Calculated properties

mTASK run on Ga2ZnCu2S5 [#8] finished: strong-absorption onset (α = 10 μm⁻¹) = 3.116 eV, reflectance R at λ = 589 nm = 19.99 %, refractive index at 589 nm = 2.615, optical extinction coefficient at a wavelength of 589 nm = 0.079, refractive index at 193 nm = 2.705, optical extinction coefficient at a wavelength of 193 nm = 1.339
HSE06 run on TiHf5NbC7 [Cm], N substituting for C (site 2 of 7), 1 in 21 finished: average DOS within approximately ±0.4 eV of the Fermi level = 0.151 states/eV per atom
r²SCAN run on SnRh4Y2Mg2Si3 [#8] finished: ΔE_f = -0.87 eV atom⁻¹
r2SCAN+D3(BJ) run on CaO4Cl2 [#68], isolated sheet, thickness 1 layer finished: electron band mass = 0.87 m_e
r2SCAN+D3(BJ) run on Pt3GaO8 [R-3m], Si substituting for Ga, 1 in 4 finished: unit-cell parameter a = 6.106 Å, c-axis lattice parameter = 12.93 Å, mean dopant-site bond length (CN = 6) = 1.830 Å, ΔV/V (per-atom volumes) = -0.799 %
r²SCAN run on RhWNb6 [#139], Pt atom occupying a Rh lattice site (Pt_{Rh}), 1/4 substitution finished: average DOS within approximately ±0.4 eV of the Fermi level = 0.747 states/eV per atom
r²SCAN run on Cd3Mg2SSe4 [#8], neutral interstitial S (S_{i}), 30-atom simulation cell finished: maximum atomic displacement in the host lattice = 1.246 Å
PBEsol run on Al2Ga4PAs5 [#146], Ge atom occupying a P lattice site (Ge_{P}), 1/4 substitution finished: ΔE_sub = 1.34 eV
PET-OMAD-S (machine-learned potential) run on Mo3WSe5Te3 [#1], I atom occupying a Te lattice site (I_{Te}) (next to 2 Mo and 1 W), 1/6 substitution (remark: doubtful: it includes the strain energy of another functional's geometry) finished: ΔE_sub = 0.88 eV
MACE-MPA-0 (machine-learned potential) run on Cu2AgPt [#139] finished: elastic stiffness c44 = 84.62 GPa, Poisson's ratio ν_H in the Hill approximation = 0.360, longitudinal sound velocity v_l (polycrystalline) = 3.979 km/s, aggregate shear-wave velocity V_S = 1.863 km/s, elastic-constant Debye temperature T_D = 256.7 K
HSE06 run on Rb4CsBr5 [#139], (100) surface, 9.8-Å-thick slab finished: average distance from each atom to its closest neighbor = 3.410 Å, film thickness t from the outermost nuclear positions = 7.863 Å, closest atom–atom distance = 3.369 Å
r²SCAN run on Co4HfAs2 [#136] (remark: doubtful) finished: ΔE_f = -0.35 eV atom⁻¹
N12 run on rhombohedral perovskite NbKO3, Se atom occupying a Nb lattice site (Se_{Nb}), 1/9 substitution finished: total magnetic moment per cell = 1 μ_B, maximum local spin moment = 0.183 μ_B
r²SCAN run on InScSe2 [#160] finished: computed minimum direct energy gap = 1.208 eV
PET-OMAD-S (machine-learned potential) run on Pt2AuCu [R-3m] finished: elastic stiffness c44 = 31.47 GPa, Poisson's ratio ν_H in the Hill approximation = 0.377, longitudinal sound velocity v_l (polycrystalline) = 3.934 km/s, aggregate shear-wave velocity V_S = 1.746 km/s, elastic-constant Debye temperature T_D = 239.5 K
vdW-DF2 run on WNi2Fe [#123] (remark: doubtful: it includes the strain energy of another functional's geometry) finished: ΔE_f = 0.09 eV atom⁻¹
r2SCAN+D3(BJ)+SOC run on AlPt4Sr2Ge3 [#115], neutral Pt vacancy (V_{Pt}) (site 1 of 3), 30-atom simulation cell finished: average DOS within approximately ±0.4 eV of the Fermi level = 0.470 states/eV per atom
PBEsol run on AlCu3Ag2, slab cut parallel to the (001) plane, ~13 Å thick, indexed on the ordered crystal's axes, outermost Ag replaced by Co finished: average DOS within approximately ±0.2 eV of the Fermi level = 0.693 states/eV per atom, spin polarization near the Fermi level = -47.54 %, maximum local spin moment = 1.499 μ_B
PBEsol run on AlFeO4 [#109], (100) surface, 9.3-Å-thick slab (remark: not the ground state) finished: computed E_g = 0.00 eV
r²SCAN run on Cu2BeSiS4 [#121], Pb atom occupying a Cu lattice site (Pb_{Cu}), 1/10 substitution finished: computed widest gap in the density of states around E_F = 1.516 eV, computed electronic gap between occupied and empty levels = 0.000 eV
LDA run on CoAsO4 [#74], (110) surface, 10.0-Å-thick slab (remark: doubtful: it includes the strain energy of another functional's geometry) finished: surface energy = 1.27 J m⁻²
HISS run on Al5Cu4Rh [#83], (110) surface, 9.3-Å-thick slab (remark: doubtful: it includes the strain energy of another functional's geometry) finished: surface energy = 1.62 J m⁻²
PBEsol run on ReBe2, slab cut parallel to the (10-10) plane, thickness ≈ 11 Å finished: average DOS within approximately ±0.2 eV of the Fermi level = 0.464 states/eV per atom
PBEsol+DMFT run on Co6Ru [#166], Fe atom occupying a Co lattice site (Fe_{Co}) (site 3 of 3), 16.7% Fe-doped finished: largest lasting magnetic moment of any d shell in the paramagnetic regime = 1.539 μ_B, highest instantaneous on-site magnetic moment of the d electrons = 2.283 μ_B